Ba2CaPt7B2(10-11) surface (space group R-3m), outermost layer half a layer of Ca, subsurface Pt; r²SCAN; tensile surface stress averaged over directions 2.4 N/m
C11H10Cu2I2N2S (space group P-1), I monovacancy (V_I), site 2i at 0.4 0.23 0.56, in equilibrium with the phases into which the crystal would decompose; r2SCAN+rVV10 with HSE06 band edges (remark: further charges may be stable); formation energy with Fermi level at valence band top (charge +1) 0.15 eV; formation energy with Fermi level at valence band top (charge -1) 5.49 eV